DFT results

Task: estimate the SevenNet-0 (machine-learned potential) result for InAlP2 [P-4m2] (at 1 GPa) (remark: without LO-TO splitting).
Answer: highest phonon wavenumber at q = 0 (without LO–TO splitting) 395 1/cm

Task: estimate the PET-OMAD-S (machine-learned potential) result for InGa$_{3}$AsBi$_{3}$ [No. 160] (constrained to the InGa$_{3}$AsSb$_{3}$ lattice) (remark: without LO-TO splitting).
Answer: highest phonon wavenumber at q = 0 (without LO–TO splitting) 253 1/cm

Task: estimate the PBEsol result for CuAu$_{2}$In$_{4}$ [No. 166] (remark: without LO-TO splitting).
Answer: highest phonon wavenumber at q = 0 (without LO–TO splitting) 218 1/cm

Task: estimate the HSE06 result for La$_{6}$IrO$_{12}$ [No. 148] (remark: without LO-TO splitting).
Answer: highest phonon wavenumber at q = 0 (without LO–TO splitting) 704 1/cm

Q: What does r²SCAN give for Rb2HfIBr5 [I4mm] (+1.5% shear strain between [110] and [001]) (remark: without LO-TO splitting)?
A: The highest phonon wavenumber at q = 0 (without LO–TO splitting) is 200 1/cm.

Q: What does HSE06 give for Mg$_{4}$CuGa [No. 97] (remark: without LO-TO splitting)?
A: The highest phonon wavenumber at q = 0 (without LO–TO splitting) is 266 1/cm.

Task: estimate the HSE06 result for Ti$_{2}$GaC [No. 166] (remark: without LO-TO splitting).
Answer: highest phonon wavenumber at q = 0 (without LO–TO splitting) 669 1/cm

Q: What does PBEsol give for CaGaAlSe$_{2}$S$_{2}$ [No. 4] ((010)-plane biaxial strain: +0.8%) (remark: without LO-TO splitting)?
A: The highest phonon wavenumber at q = 0 (without LO–TO splitting) is 439 1/cm.